{"formula": "Mg-substituted wurtzite ZnO (66.7% cation-site substitution)", "case": "(0001)-oriented film at +1% biaxial strain, single Mg32Zn16O48 special quasirandom structure, monodomain", "xc": "DFT-PBEsol", "remark": "the same calculation in r2SCAN+rVV10 missed its lab check", "piezoelectric modulus d33,f of a laterally clamped film along the surface normal [pm/V]": 14.43}
{"formula": "wurtzite BeO with Zn on 41.7% of the cation sites", "case": "stress-free, one quasi-random Be28Zn20O48 cell, single domain", "xc": "DFT (LDA)", "remark": "not checked against measurements", "d33,f of a substrate-clamped film along the c axis [pm/V]": 2.58}
{"formula": "Zn and Zr co-doped wurtzite AlN (8.33% and 8.33% of cation sites, respectively)", "case": "(0001)-oriented film at +3% biaxial strain, single Al40Zn4Zr4N48 special quasirandom structure, monodomain", "xc": "DFT-PBEsol", "remark": "the same calculation in r2SCAN+rVV10 missed its lab check", "piezoelectric modulus d33,f of a laterally clamped film along the surface normal [pm/V]": 12.76}
{"formula": "polar orthorhombic (Pca21) HfO2 with Ba on 3.12% of the cation sites and compensating vacancies on 1.56% of the O sites", "case": "(111) film at +3% biaxial strain, one quasi-random Hf31BaO63 cell, single domain, axis 1 the long one and 3 along the polarization as counted from fluorite", "xc": "r2SCAN+rVV10", "remark": "not checked against measurements; functionals disagree widely", "piezoelectric modulus d33,f of a laterally clamped film along the surface normal [pm/V]": -1.64}